r2SCAN+rVV10 gives a full inhibitor layer of 1,2,4-triazole (bound by triazole → C2H3N3*) on clean Mo(110) (1.54 nm² surface unit cell, packing density 2.6 molecules/nm²) an average carbon–molybdenum distance for the bonds that attach the adsorbate to the surface of 2.44 Å, an average nitrogen–molybdenum distance for the bonds that attach the adsorbate to the surface of 2.14 Å, a mean net Bader charge of the largest adsorbed fragment per molecule of -2.04 e and a change in surface dipole moment per simulation cell from the uninhibited surface (positive when its positive end faces outward) of 1.03 e Å.